Calculated properties

* aqueous conversion of [Co(C5H7O2)2(H2O)2] (octahedral, quartet, ligand bound by 4 carbonyl O) to [Co(C5H7O2)2] (tetrahedral, quartet, ligand bound by 4 carbonyl O), balanced by liquid water; ligand, in any protonation state: acetylacetonate: ωB97M-V/SMD//B3LYP-D4 with no outer waters (remark: not checked against measurements) ΔG°(25 °C) 15.0 kJ mol⁻¹